DFT results

| compound | symmetry | system | method | remark | specific surface energy [J m⁻²] |
|---|---|---|---|---|---|
| La₃Cu intermetallic | Imm2 | (100) slab, 7.2 Å film | r2SCAN | - | 0.89 |
| CsAsF₄(100) slab | C2 | 7.6 Å film | HSEsol+SOC | doubtful: it includes the strain energy of another functional's geometry | 0.07 |
| CuInSn intermetallic | P4₂/mmc | (101) slab, 14.6 Å film | PBEsol | - | 0.69 |
| Mg₅Pd₆Sn intermetallic | P2/m | (001) slab, 19.9 Å film | PBEsol | - | 1.29 |
| MoNi2Al | P4/mmm | (110) surface, 7.6 Å film | WC | doubtful: it includes the strain energy of another functional's geometry | 2.29 |
| HfPd₃Al₂ intermetallic | P3̄m1 | (101̄0) slab, 3.8 Å film | SevenNet-0 (machine-learned potential) | - | 1.76 |
| Ca₂AsI(112̄0) slab | R3̄m | 8.7 Å film | PBEsol | - | 0.72 |
| Ni₂ScB₂C(100) slab | I4/mmm | 10.0 Å film | SevenNet-0 (machine-learned potential) | - | 1.65 |
| Y₂Sc₅N₇ (yttrium scandium nitride) | C2/m | (100) slab, 10.2 Å film | r2SCAN+SOC | doubtful: it includes the strain energy of another functional's geometry | 1.45 |
| CuP₄ (copper phosphide) | P2₁/c | (010) slab, 4.8 Å film | HISS | doubtful: it includes the strain energy of another functional's geometry | 0.86 |
| Si₄CGe₃(112̄0) slab | P3m1 | 5.5 Å film | rev-vdW-DF2 | doubtful: it includes the strain energy of another functional's geometry | 0.76 |
| NaCuZrTe3 | Pnma | (001) surface, 16.3 Å film | r2SCAN | - | 0.29 |
| Sc₂V₂O₇ (scandium vanadium oxide) | C2/m | (010) slab, 4.4 Å film | MACE-MPA-0 (machine-learned potential) | - | 1.29 |
| Ti₄Rh₅Al intermetallic | P4/mmm | (110) slab, 8.2 Å film | PET-OMAD-S (machine-learned potential) | - | 2.00 |
| CuGa2AsSe2 | Cmc21 | (010) surface, 10.3 Å film | SOGGA | doubtful: it includes the strain energy of another functional's geometry | 0.36 |
| Pt₃Ni intermetallic | R3̄m | (112̄0) slab, 4.1 Å film | PBEsol | - | 2.42 |